formula	system	functional	remark	log10 of the relative uptake rate on Ru(0001) versus Si3N4 at 150 °C	log10 of the relative uptake rate on Ru(0001) versus Si3N4 at 250 °C	log10 of the relative uptake rate on Ru(0001) versus Si3N4 at 350 °C
bare Ru(0001) versus amorphous Si3N4 with 4.3 NH2 and 4.3 NH per nm²	initial uptake of tris(acetylacetonato)rhodium with no inhibitor, precursor at 10 Pa	transition-state theory on optB88-vdW//r2SCAN+rVV10 (no better than guessing on published processes)	r2SCAN+rVV10 missed its lab check on sticking probabilities; first steps on ideal surfaces, not a film's selectivity; one patch of a glass that a learned potential made; the slab has a lower form; this approach missed its lab check on selectivity; uptake on Ru(0001) may be too high; uptake on Si3N4 may be too low	11.8	10.7	10.1